{"compound": "bare β-Si3N4(0001)", "system": "surface N atom (bonded to 2 Si, and to C of the adsorbate; 0.2 Å below the adsorbate-free surface's top heavy atom) beside reacted hexafluorobutadiene (split into C2F3 (on N and Si), C2F2 (on N and Si) and F (on Si)), coverage 0.67 per nm²", "method": "r²SCAN+rVV10", "remark": "the surface is metastable, as it has a lower form; other products may be lower", "minimum N–Si bond length [angstrom]": 1.87, "longest N–Si bond length [angstrom]": 1.88, "r(N_surf–C_ads) [angstrom]": 1.28}